Calculated properties

Within r2SCAN+D3(BJ), Hf$_2$NbTe$_6$ (hafnium niobium telluride) [P-31m] (P-31m configuration, 33% heteroatomic pairs) is found to have a crystallographic density D$_x$ of 7.689 g/cm³, an average nearest-neighbour interatomic distance of 2.845 Å, a cell parameter a of 6.695 Å and a unit-cell edge length c of 13.53 Å.

Within r2SCAN+rVV10, WRhPtPd [P4mm] is found to have a calculated band gap of 0.00 eV.

NbMoSi$_2$C$_4$ [P3m1] was studied in mBEEF, where its average volume per atom equals 11.9 Å^3/atom.

CoPd4Ni2Cu [P4mm] was studied in HSE (remark: doubtful: it relaxed to a cell whose proportions differ from the given one's by over 8%), where its mean density of states in a window of roughly ±0.2 eV centred on E$_F$ equals 0.434 states/eV per atom, its spin polarization ratio near the Fermi energy equals -56.78 % and its maximum local spin moment equals 2.300 Bohr magnetons.

Eu2Zn7Al [P-4m2] was studied in AM05+U (remark: doubtful), where its mean density of states in a window of roughly ±0.2 eV centred on E$_F$ equals 0.563 states/eV per atom and its spin polarization ratio near the Fermi energy equals 2.83 %.

Within HSE, Ru$_7$Co intermetallic [Fm-3m] (-1.6% (001) biaxial strain) is found to have a calculated band gap of 0.00 eV.

TaFe$_4$Hg intermetallic [F-43m] was studied in TPSS, where its mean density of states in a window of roughly ±0.2 eV centred on E$_F$ equals 0.672 states/eV per atom, its spin polarization ratio near the Fermi energy equals 8.29 % and its maximum local spin moment equals 1.958 Bohr magnetons.

Within revTPSS, WTlCl$_6$ (tungsten thallium chloride) [F-43m] is found to have a calculated band gap of 0.00 eV.

Lu$_2$CuO$_4$ (lutetium copper oxide) [I4/mmm] was studied in r²SCAN, where its calculated band gap equals 0.00 eV.

Fr$_2$NiH$_4$ (francium nickel hydride) [I4/mmm] (external pressure of 4.5 GPa) was studied in r2SCAN+rVV10, where its average volume per atom equals 18.9 Å^3/atom.

SrCoPdO6 [P-31m] (+2% uniaxial strain along [0001]) was studied in GGA-PBEsol, where its maximum local spin moment equals 1.130 Bohr magnetons.

MnRh$_2$SeO$_8$ [P2/m] was studied in r²SCAN, where its ΔH$_f$ equals -1.07 eV/atom.